Ti2CuSi4 (171) (No. 63) | r2SCAN meta-GGA | E_vac − E_F: 4.54 eV
D022 TaAl3 (I4/mmm), (112) surface | r2SCAN meta-GGA | E_vac − E_F: 4.37 eV; vs measured: TaAl3 (phase not stated): work function = 3 eV (1500 K, approximate)
BaAu3Sb (100) (No. 129) | r2SCAN meta-GGA | E_vac − E_F: 3.68 eV
Mn3Fe4 (110) (No. 139) | r2SCAN meta-GGA | E_vac − E_F: 4.52 eV